Calculations on a 2D sheet of TiNbSe (space group P4/nmm) (thickness of 2 layers) with PBEsol+DMFT yield a largest long-lived d-shell local moment in the paramagnetic state of 0.091 μB, a largest instantaneous d-shell magnetic moment of 1.738 μB and a mass enhancement m*/m of 1.142.
With PBEsol+DMFT, we obtain for a neutral iron-site vacancy (V_{Fe}) (site 1 of 3) in Fe5Ga3 (space group Cmmm) (32-atom host supercell) a largest long-lived d-shell local moment in the paramagnetic state of 1.952 μB and a largest instantaneous d-shell magnetic moment of 2.391 μB.
With PBEsol+DMFT, we obtain for Zn substituting for Au in AuCr4GaS8 (space group F-43m) (1 in 4) (remark: not the ground state) a largest long-lived d-shell local moment in the paramagnetic state of 3.037 μB and a largest instantaneous d-shell magnetic moment of 3.274 μB.
Calculations on Fe2Co5Ni3 (space group P3m1) with PBEsol+DMFT yield a largest long-lived d-shell local moment in the paramagnetic state of 1.433 μB and a largest instantaneous d-shell magnetic moment of 2.222 μB.
With PBEsol+DMFT, we obtain for a neutral hafnium-site vacancy (V_{Hf}) in HfTiMo2N4 (space group C2/m) (32-atom host supercell) a largest long-lived d-shell local moment in the paramagnetic state of 0.195 μB and a largest instantaneous d-shell magnetic moment of 1.688 μB.
Calculations on Mn substituting for Fe in FeIr7 (space group I4/mmm) (1 in 4) with PBEsol+DMFT yield a largest long-lived d-shell local moment in the paramagnetic state of 2.043 μB and a largest instantaneous d-shell magnetic moment of 2.806 μB.
With PBEsol+DMFT, we obtain for Cr4Fe8Al3Ga (space group P-43m) a largest long-lived d-shell local moment in the paramagnetic state of 2.206 μB and a largest instantaneous d-shell magnetic moment of 2.725 μB.
Calculations on a manganese-for-ruthenium substitution (Mn_{Ru}) in Ru2Ir3Zn (space group P4/mmm) (doped with 12.5% manganese) with PBEsol+DMFT yield a largest long-lived d-shell local moment in the paramagnetic state of 1.512 μB and a largest instantaneous d-shell magnetic moment of 2.523 μB.
With PBEsol+DMFT, we obtain for FeNi6Zn (space group P4/mmm) a largest long-lived d-shell local moment in the paramagnetic state of 2.389 μB and a largest instantaneous d-shell magnetic moment of 2.664 μB.
With PBEsol+DMFT, we obtain for a nickel-for-cobalt substitution (Ni_{Co}) in AgCoF4 (space group P2/m) (substituted fraction x = 1/4) a largest long-lived d-shell local moment in the paramagnetic state of 2.853 μB and a largest instantaneous d-shell magnetic moment of 2.881 μB.
Calculations on a NbMnAs(10-10) slab (space group P-62m) (16.7 Å thin film) with PBEsol+DMFT (remark: not the ground state) yield a largest long-lived d-shell local moment in the paramagnetic state of 3.081 μB and a largest instantaneous d-shell magnetic moment of 3.329 μB.
Calculations on ScRh2CoB (space group P4/mmm) with PBEsol+DMFT yield a largest long-lived d-shell local moment in the paramagnetic state of 0.701 μB and a largest instantaneous d-shell magnetic moment of 1.504 μB.
Calculations on SrMnSi (space group P4/nmm) with PBEsol+DMFT yield a largest long-lived d-shell local moment in the paramagnetic state of 2.436 μB and a largest instantaneous d-shell magnetic moment of 2.915 μB.
Calculations on an Ir3CoSi2(110) slab (space group Pmc21) (3.5 Å thin film) with PBEsol+DMFT yield a largest long-lived d-shell local moment in the paramagnetic state of 1.211 μB, a largest instantaneous d-shell magnetic moment of 1.730 μB and a mass enhancement m*/m of 1.819.
Calculations on an indium-for-vanadium substitution (In_{V}) in trirutile Ta2VO6 (substituted fraction x = 1/4) with PBEsol+DMFT (remark: not the ground state) yield a largest long-lived d-shell local moment in the paramagnetic state of 2.892 μB and a largest instantaneous d-shell magnetic moment of 2.994 μB.
Calculations on S substituting for O (6-fold site) in La2CuO4 (space group Cmce) (1 in 16) with PBEsol+DMFT yield a largest long-lived d-shell local moment in the paramagnetic state of 0.503 μB and a largest instantaneous d-shell magnetic moment of 0.925 μB.